Calculated properties

Compound  Symmetry  System  Method  Remark  Result  experiment
Ge2Si  Imm2  at 4 GPa  PBEsol  doubtful  conduction-band effective mass 0.25 m_0  -
ordered Sn$_{0.25}$Ge$_{0.75}$Br$_2$  P$\bar{6}$m2  (0001)-plane biaxial strain: -4.5%, cell clamped out of plane  rev-vdW-DF2  -  E(ε) − E(0) 22.62 meV per atom; ⟨σ$_∥$⟩ (tension positive) -2.618 GPa  -
Hg$_2$AsI  R3m  under biaxial strain of +0.8% in the (0001) plane  PBEsol  -  out-of-plane strain ε$_⊥$ for the (0001) orientation -0.463 %  -
ordered Zr$_{0.6}$Ti$_{0.4}$O$_2$  I4/mmm  at 3 GPa  WC  -  calculated minimum direct energy gap 1.458 eV  -
HfTiO4  Cm  +2% uniaxial strain along [010]  PET-OMat-S (machine-learned potential)  -  cell volume per atom 13.7 Å³ per atom  -
Mn$_2$GaAlGe$_2$  P4mm  under biaxial strain of -1.6% in the (110) plane  PBEsol  -  N(E$_F$) 0.720 states/eV per atom; spin polarization near the Fermi level -72.69 %; largest atomic spin magnetic moment 1.641 μ_B; E(ε) − E(0) 7.309 meV per atom; ⟨σ$_∥$⟩ (tension positive) -4.708 GPa  -
Sr3Mn2O5Br2  I4/mmm  -  MACE-MPA-0 (machine-learned potential)  doubtful: it relaxed to a cell whose proportions differ from the given one's by over 8%  K$_0$ 30 GPa  -
FePtAs  P$\bar{6}$2m  under biaxial strain of -1.2% in the (0001) plane  PBE  -  total magnetic moment per atom 0.91 μ_B/atom  -
H$_4$NBr  P$\bar{4}$3m  -  LDA  -  K$_0$ 30 GPa  H4NBr (cubic, Pm-3m): bulk modulus 16.2 GPa (single crystal, 250 K)
monoclinic HfO2  P21/c  -  PBEsol  -  energy difference ΔE with respect to the P42/nmc phase -46.45 meV per atom  -
Zn$_3$Sb$_2$S$_2$Cl$_8$  C2/m  -  GLLB-SC  -  conduction-band effective mass 0.86 m_0  -
HfTaNb$_4$N$_6$  Pm  uniaxial [010] strain of -1.2%  r²SCAN  -  N(E) within ~0.4 eV of E$_F$ 0.273 states/eV per atom; E(ε) − E(0) 2.658 meV per atom; uniaxial stress (tension positive) -6.616 GPa  -
SrSnO$_2$S  P4/mmm  -  SevenNet-0 (machine-learned potential)  -  cell volume per atom 17.4 Å³ per atom  -
MnPtNi$_6$  P4/mmm  at 20 GPa  rSCAN  -  total magnetic moment per atom 1.02 μ_B/atom  -
In$_5$AlP$_6$  P$\bar{4}$m2  at 6 GPa  GLLB-SC  -  calculated minimum direct energy gap 2.334 eV  -
KYTi2O6  Amm2  -  PBEsol  -  harmonic average of the effective mass of holes over crystal directions 1.299 m_0  -